First-principles data

With r2SCAN+rVV10, we obtain for WCl5 adsorbed on a full inhibitor layer of bis(dimethylamino)dimethylsilane (bound by SiMe2(NMe2)2 + H* → SiC4H12N* + C2H7N; 1.8 per nm²), less one molecule per cell, on amorphous Al2O3 with 7.2 OH per nm² (1.11 nm² cell) (remark: one patch of a glass that a learned potential made; the slab has a lower form) a shortest distance from the molecule's Cl to the surface's H of 2.50 Å, a shortest distance from the molecule's W to the surface's O of 2.11 Å, a height of the precursor's W above the undisturbed layer's top heavy atom of -0.3 Å and a net Bader charge of the adsorbed molecule of -0.17 e.